Computed values

We ran rev-vdW-DF2 on the dissociation of adsorbed SiHCl into adsorbed SiH and Cl on Rh(111) and found that its Si-Cl bond length in the transition state (breaking bond) is 2.65 Å, its absolute value of the transition-state imaginary frequency, frozen slab is 59 cm⁻¹, its net Bader charge of the adsorbate at the transition state is 0.50 e and its ZPE correction to E_a,fwd is -0.02 eV.